Compound  Space group  Case  Theory  Remark  Result
orthorhombic Ag<sub>2</sub>AlF<sub>5</sub>  Immm, orthorhombic  -  r2SCAN  without LO-TO splitting  highest phonon wavenumber at q = 0 (without LO–TO splitting) 600 cm^-1
BiTeF  P63mc  -1% biaxial strain in the (0001) plane  AM05  -  V/N 28 Å3/atom
tetragonal Zr<sub>3</sub>Pd<sub>2</sub>Zn  P4mm, tetragonal  -  MACE-MPA-0 (machine-learned potential)  -  elastic stiffness coefficient c<sub>44</sub> 52.14 GPa; Poisson's ratio from the Hill-averaged bulk and shear moduli 0.364; longitudinal sound velocity v<sub>l</sub> (polycrystalline) 4.621 km s⁻¹; transverse elastic wave velocity in the polycrystal 2.136 km s⁻¹; Θ<sub>D</sub> (elastic) 269.3 K
hexagonal SrCuSi  P-6m2, hexagonal  -  r²SCAN+D3(BJ)  -  V/N 22 Å3/atom
Ca2AuCuP2  P-6m2  +1% biaxial strain in the (10-10) plane  LDA  -  D(E) averaged from about 0.2 eV below to about 0.2 eV above E<sub>F</sub> 0.221 states/eV per atom
rhombohedral CaLa<sub>2</sub>Cu  R-3m, rhombohedral  -  r2SCAN  -  volumetric mass density 4.569 g/cm3; nearest-neighbor distance averaged over all atoms 3.190 Å; lattice parameter a 3.891 Å; unit-cell edge length c 31.72 Å; average nearest-neighbor distance at the 6-coordinate Cu site 2.956 Å
hexagonal Zr<sub>2</sub>Zn  P6<sub>3</sub>/mmc, hexagonal  -  r2SCAN  -  volumetric mass density 6.875 g/cm3; nearest-neighbor distance averaged over all atoms 2.847 Å; lattice parameter a 4.822 Å; unit-cell edge length c 5.946 Å; average nearest-neighbor distance at the 11-coordinate Zn site 3.021 Å
tetragonal BaEu<sub>4</sub>Y  P4/mmm, tetragonal  -  PBEsol  -  minimum optical phonon frequency ω<sub>min</sub> at the Γ point (imaginary modes negative) 33.76 cm^-1
Ag2AsS3  Imm2  -3% biaxial strain in the (100) plane  TM  doubtful: it relaxed to a cell whose proportions differ from the given one's by over 8%  V/N 21 Å3/atom
tetragonal Al<sub>3</sub>PSb<sub>2</sub>  I-4m2, tetragonal  at p = 3 GPa  LDA  -  theoretical lowest direct band-gap energy E<sub>dir</sub> 0.784 eV
Sc3BiSeTe5  Cm  -  r²SCAN+rVV10  without LO-TO splitting  highest phonon wavenumber at q = 0 (without LO–TO splitting) 259 cm^-1
monoclinic Mg<sub>2</sub>Si<sub>2</sub>AsP<sub>3</sub>  C2, monoclinic  -  PBEsol  -  m<sub>e</sub>* 0.34 m_e